DFT results

amorphous AlF3, ligand transfer F* + AlH(CH3)2 → H* + AlF(CH3)2, which hands H to a top Al atom (originally bonded to 5 F), 1.39 nm² cell
functional: r2SCAN+rVV10
remark: one site of one small amorphous model
H-Al separation at the saddle point (bond formed in the reaction): 1.61 Å
Al-F separation at the saddle point (bond formed in the reaction): 1.76 Å
aluminum-hydrogen distance in the transition-state geometry, for the bond that breaks: 2.46 Å
fluorine-aluminum distance in the transition-state geometry, for the bond that breaks: 1.93 Å
lower limit of the imaginary vibrational frequency at the transition state: 128 cm-1